Calculated properties

crystal  symmetry  case  theory  remark  result
baddeleyite-type HfO₂  -  Si atom occupying a Hf lattice site complexed with a Si atom occupying a Hf lattice site, net magnetization 0 μB (q = -2), 1 μB (q = -3), metastable geometry for q = -2  DFT-HSE06  a lower electronic state was found; one charge is never the lowest (negative U); the pair isn't bound at some charges; one vibration describes it poorly; the host also self-traps holes; such values missed their lab check  emission bandwidth at 0 K for hole capture by a center of charge -3 0.41 eV
cubic Y₂O₃  -  Zn atom occupying an Y lattice site, on Y bonded to 6 O at 2.28 Å on average, magnetization 1 μB per cell at charge -2 and 0 μB per cell at charge -3  DFT-r2SCAN  it has rearranged away from the named sites; one charge is never the lowest (negative U); the host also self-traps holes; such values missed their lab check  emission bandwidth at 0 K for hole capture by a center of charge -3 0.51 eV
2H-WSe₂  -  Re atom occupying a W lattice site, μ_tot(q = 0) = 1 μB, μ_tot(q = -1) = 0 μB  DFT-HSE06  such values missed their lab check  emission bandwidth at 0 K for hole capture by a center of charge -1 0.13 eV
rutile (TiO₂)  -  Ir atom occupying a Ti lattice site, μ_tot(q = +3) = 2 μB, μ_tot(q = +2) = 3 μB  DD-r2SCAN  the spin is unsure; depends on the cell's size; such values missed their lab check  full width at half maximum of the emission band at 0 K for electron capture at charge +3 0.48 eV
bixbyite In₂O₃  -  O-site vacancy complexed with a N atom occupying an O lattice site, net magnetization 1 μB (q = +2), 0 μB (q = +1), metastable geometry for q = +1  DD-r2SCAN  one charge is never the lowest (negative U); such values missed their lab check  full width at half maximum of the emission band at 0 K for electron capture at charge +2 0.41 eV
monoclinic Ga₂O₃  -  Au atom occupying a Ga lattice site, on Ga bonded to 6 O at 2.00 Å on average, magnetization 0 μB per cell at charge 0 and 1 μB per cell at charge -1  DFT-r2SCAN  the host also self-traps holes; such values missed their lab check  emission bandwidth at 0 K for hole capture by a center of charge -1 0.51 eV
beta-Si₃N₄  -  Si antisite on the N site complexed with a B atom occupying a Si lattice site, on N bonded to 3 Si at 1.73 Å on average, magnetization 1 μB per cell at charge +1 and 0 μB per cell at charge 0  DD-r2SCAN  the same atoms are lower as another defect; such values missed their lab check  full width at half maximum of the emission band at 0 K for electron capture at charge +1 0.75 eV; emission bandwidth at 0 K for hole capture by a center of charge 0 0.68 eV
c-BAs  -  Cu atom occupying a B lattice site, μ_tot(q = -1) = 1 μB, μ_tot(q = -2) = 0 μB  HISS  such values missed their lab check  full width at half maximum of the emission band at 0 K for electron capture at charge -1 0.13 eV; emission bandwidth at 0 K for hole capture by a center of charge -2 0.13 eV
4H-SiC  P6₃mc  C-site vacancy complexed with a B atom occupying a C lattice site, on two quasi-cubic C lattice sites, total spin moment 1 μB in the 0 charge state and 0 μB in the -1 charge state  DFT-r2SCAN  such values missed their lab check  emission bandwidth at 0 K for hole capture by a center of charge -1 0.40 eV
h-BN  P63/mmc  interstitial H, net spin 1 μB at charge 0 and 0 μB at charge -1  DFT-r2SCAN  one charge is never the lowest (negative U); such values missed their lab check  full width at half maximum of the emission band at 0 K for electron capture at charge 0 0.65 eV; emission bandwidth at 0 K for hole capture by a center of charge -1 0.50 eV
3C-GaP  -  As atom occupying a Ga lattice site, μ_tot(q = +2) = 0 μB, μ_tot(q = +1) = 1 μB  HISS  the same atoms are lower as another defect; such values missed their lab check  full width at half maximum of the emission band at 0 K for electron capture at charge +2 0.22 eV; emission bandwidth at 0 K for hole capture by a center of charge +1 0.21 eV
wurtzite ZnO  P63mc  vanadium (V, which isn't a vacancy) on Zn's site, net spin 0 μB at charge +3 and 1 μB at charge +2  HISS  such values missed their lab check  full width at half maximum of the emission band at 0 K for electron capture at charge +3 0.58 eV
wurtzite AlN  -  interstitial H complexed with an O atom occupying a N lattice site, μ_tot(q = +1) = 1 μB, μ_tot(q = 0) = 0 μB  HISS  one charge is never the lowest (negative U); such values missed their lab check  full width at half maximum of the emission band at 0 K for electron capture at charge +1 0.88 eV
ZrHfO₄  Pc  La atom occupying a Hf lattice site, μ_tot(q = +2) = 3 μB, μ_tot(q = +1) = 2 μB  HISS  the same atoms are lower as another defect; the spin is unsure; such values missed their lab check  full width at half maximum of the emission band at 0 K for electron capture at charge +2 0.55 eV
alpha-quartz SiO2  P3221  Zr on Si's site next to interstitial Li, net spin 0 μB at charge +1 and 1 μB at charge 0  HISS  such values missed their lab check  full width at half maximum of the emission band at 0 K for electron capture at charge +1 0.62 eV; emission bandwidth at 0 K for hole capture by a center of charge 0 0.62 eV
alpha-Al₂O₃  R3̄c  interstitial Fe, net magnetization 0 μB (q = +2), 1 μB (q = +1), metastable geometry for q = +1  DFT-HSE06  the spin is unsure; a lower electronic state was found; such values missed their lab check  full width at half maximum of the emission band at 0 K for electron capture at charge +2 0.86 eV; emission bandwidth at 0 K for hole capture by a center of charge +1 0.85 eV
diamond cubic Si  -  substitutional Zn impurity complexed with a substitutional Zn impurity, μ_tot(q = 0) = 2 μB, μ_tot(q = -1) = 1 μB  DFT-HSE06  the spin is unsure; such values missed their lab check  full width at half maximum of the emission band at 0 K for electron capture at charge 0 0.07 eV; emission bandwidth at 0 K for hole capture by a center of charge -1 0.08 eV
hexagonal La₂O₃  -  C atom occupying an O lattice site, net magnetization 0 μB (q = +4), 1 μB (q = +3), metastable geometry for q = +3  HISS  it has rearranged away from the named sites; one charge is never the lowest (negative U); such values missed their lab check  full width at half maximum of the emission band at 0 K for electron capture at charge +4 0.46 eV
zinc-blende GaSb  -  Ga-site vacancy, μ_tot(q = -2) = 1 μB, μ_tot(q = -3) = 0 μB  HISS  such values missed their lab check  full width at half maximum of the emission band at 0 K for electron capture at charge -2 0.11 eV; emission bandwidth at 0 K for hole capture by a center of charge -3 0.07 eV
hexagonal GaN  -  N-site vacancy complexed with a Mg atom occupying a Ga lattice site, μ_tot(q = +1) = 1 μB, μ_tot(q = 0) = 0 μB  HISS  one charge is never the lowest (negative U); such values missed their lab check  full width at half maximum of the emission band at 0 K for electron capture at charge +1 0.43 eV
diamond-cubic Ge  Fd-3m  As on Ge's site next to a vacancy of Ge, net spin 0 μB at charge -1 and 1 μB at charge -2  DD-r2SCAN  the spin is unsure; depends on the cell's size; such values missed their lab check  full width at half maximum of the emission band at 0 K for electron capture at charge -1 0.05 eV; emission bandwidth at 0 K for hole capture by a center of charge -2 0.04 eV
monoclinic ZrO2  P21/c  N on O's site, on the O site with 3 Zr neighbours at a mean 2.09 Å, net spin 0 μB at charge +3 and 1 μB at charge +2, in a metastable form at charge +3  HISS  one charge is never the lowest (negative U); a lower electronic state was found; such values missed their lab check  full width at half maximum of the emission band at 0 K for electron capture at charge +3 0.66 eV
diamond (C)  -  substitutional Rh impurity, μ_tot(q = +1) = 0 μB, μ_tot(q = 0) = 1 μB  DD-r2SCAN  such values missed their lab check  full width at half maximum of the emission band at 0 K for electron capture at charge +1 0.24 eV; emission bandwidth at 0 K for hole capture by a center of charge 0 0.26 eV
zinc-blende SiGe  -  interstitial H complexed with a C atom occupying a Si lattice site, atomically ordered alloy, net magnetization 0 μB/cell (q = +1), 1 μB/cell (q = 0)  DFT-HSE06  the same atoms are lower as another defect; such values missed their lab check  full width at half maximum of the emission band at 0 K for electron capture at charge +1 0.08 eV
zinc-blende ZnSe  -  Ag atom occupying a Zn lattice site, μ_tot(q = 0) = 1 μB, μ_tot(q = -1) = 0 μB  DD-r2SCAN  such values missed their lab check  full width at half maximum of the emission band at 0 K for electron capture at charge 0 0.14 eV; emission bandwidth at 0 K for hole capture by a center of charge -1 0.13 eV
rutile GeO₂  P4₂/mnm  Ni atom occupying a Ge lattice site, μ_tot(q = -1) = 1 μB, μ_tot(q = -2) = 2 μB  DFT-HSE06  such values missed their lab check  emission bandwidth at 0 K for hole capture by a center of charge -2 0.63 eV
Si₂N₂O  Cmc2₁  Co atom occupying a Si lattice site, μ_tot(q = -1) = 4 μB, μ_tot(q = -2) = 3 μB  DFT-r2SCAN  such values missed their lab check  full width at half maximum of the emission band at 0 K for electron capture at charge -1 0.55 eV; emission bandwidth at 0 K for hole capture by a center of charge -2 0.55 eV
Cu₂O  Pn3̄m  N atom occupying an O lattice site, μ_tot(q = +1) = 2 μB, μ_tot(q = 0) = 1 μB  HISS  such values missed their lab check  full width at half maximum of the emission band at 0 K for electron capture at charge +1 0.13 eV